## ScSe(100) (Fm-3m) on a KF(100) (Fm-3m) substrate
r²SCAN+rVV10 results
remark: this method failed a lab check: work of separation
work of separation: 0.162 J/m²

## Mg(0001) (P6₃/mmc) on a CoGa(110) (Pm-3m) substrate
r²SCAN+rVV10 results
work of separation: 2.24 J/m²
shortest distance across: 2.56 Å
contact potential: -1.12 eV